NiAl7 (space group I4/mmm)
functional: DFT (PBEsol)
elastic stiffness c44: 64.40 GPa
polycrystalline Poisson's ratio ν (Hill average): 0.269
polycrystalline longitudinal sound velocity: 7.103 km s⁻¹
v_t (polycrystal): 3.992 km s⁻¹
θ_D from elastic constants: 536.8 K

K2H2Te (space group C2/c)
functional: hybrid DFT (HSE06)
mean atomic volume: 28 Å³ per atom

orthorhombic RuW3Ni2Cu2Al8 (space group Fmmm, orthorhombic)
functional: DFT (PBEsol)
formation energy from the elements: -0.2 eV per atom

WMoS3Se, ultrathin sheet
functional: GW (G0W0@r²SCAN)
computed smallest direct gap: 2.622 eV

Hf2V3Rh (space group R-3m), +1% biaxial strain in the (0001) plane, other dimensions held
functional: hybrid DFT (HSE06)
mean density of states in a window of roughly ±0.2 eV centred on E_F: 0.270 states/eV per atom
strain energy: 3.955 meV per atom
mean in-plane normal stress in the tension-positive convention: 3.913 GPa

monoclinic Mn3Co2Pt3Ni4 (space group P2/m, monoclinic)
functional: DFT (PBEsol)
length of lattice vector a: 4.375 angstrom
unit-cell parameter b: 2.663 angstrom
c-axis lattice parameter: 12.53 angstrom
crystal density: 12.55 g/cm³
mean NN distance: 2.551 angstrom
conventional-cell β: 91.97 degrees

orthorhombic TaNbCo3Ni3 (space group Amm2, orthorhombic)
functional: optB88-vdW
mean density of states in a window of roughly ±0.2 eV centred on E_F: 0.751 states/eV per atom
spin polarization near E_F: -21.79 %
maximum atom-resolved spin moment: 0.195 μB

orthorhombic InGaPAs (space group Pmm2, orthorhombic), -0.8% biaxial strain in the (001) plane
functional: hybrid DFT (HSE06)
computed band-gap energy: 1.2 eV

orthorhombic Sc3Ga2Al3P8 (space group Cmm2, orthorhombic), +1.6% biaxial strain in the (001) plane
functional: DFT (r2SCAN)
mean atomic volume: 23 Å³ per atom

orthorhombic CsAlTe2 (space group Immm, orthorhombic), at 2 GPa
functional: hybrid DFT (HSE06)
computed smallest direct gap: 2.668 eV

monoclinic ZrNbS4 (space group P2/m, monoclinic)
functional: HSE06+D3(BJ)
mean density of states in a window of roughly ±0.2 eV centred on E_F: 0.322 states/eV per atom

monoclinic Sc3GaAl2N6 (space group Cm, monoclinic), -0.8% uniaxial strain along [001]
functional: SCAN
effective mass of electrons: 0.78 mₑ

tetragonal HfZr4Zn5 (space group P4/mmm, tetragonal), -0.8% uniaxial strain along [100]
functional: DFT (PBEsol)
mean atomic volume: 18 Å³ per atom

Nb2PtCo3 (space group R-3m), +2% uniaxial strain along [1-100]
functional: MACE-MPA-0 (machine-learned potential)
mean atomic volume: 14 Å³ per atom

Ru7GeSi6 (space group P4/mmm)
functional: DFT (r2SCAN)
remark: doubtful: it includes the strain energy of another functional's geometry
formation energy from the elements: -0.6 eV per atom

ScNb2Al4 (space group I4/mmm), on the lattice of LuNb2Al4
functional: PBEsol+SOC
computed band-gap energy: 0.0 eV

Ba2YNbO6 (space group Fm-3m), +0.8% biaxial strain in the (001) plane
functional: DFT (r2SCAN)
strain energy: 1.721 meV per atom
mean in-plane normal stress in the tension-positive convention: 2.525 GPa

tetragonal FeSi5 (space group I4/mcm, tetragonal), -3% biaxial strain in the (001) plane
functional: PBEsol+DMFT
largest paramagnetic-state d-shell local moment at long times: 0.116 μB
largest instantaneous d-shell magnetic moment: 1.582 μB
quasiparticle mass enhancement 1/Z: 1.089

Ge4SiC (space group P3m1), -3% biaxial strain in the (0001) plane
functional: DFT (PBEsol)
mean atomic volume: 18 Å³ per atom

rhombohedral Pt5Au3 (space group R-3m, rhombohedral)
functional: TM
mean atomic volume: 16 Å³ per atom

trigonal In3Se2S (space group P3m1, trigonal), at 6 GPa
functional: HSE06+D3
length of lattice vector a: 3.838 angstrom
c-axis lattice parameter: 23.39 angstrom
crystal density: 5.949 g/cm³
mean NN distance: 2.546 angstrom
smallest first-neighbour distance of indium: 2.485 angstrom
maximum first-shell In–neighbour separation r_max: 2.714 angstrom

trigonal Cu5Co7 (space group P3m1, trigonal)
functional: DFT (PBEsol)
mean atomic volume: 11 Å³ per atom

2H-VTe2 (space group P63/mmc), on the lattice of TaTe2
functional: HSE06+D3(BJ)
computed band-gap energy: 0.0 eV

tetragonal PbGeAs2 (space group P-4m2, tetragonal)
functional: hybrid DFT (HSE06)
remark: doubtful: it includes the strain energy of another functional's geometry
formation energy from the elements: 0.2 eV per atom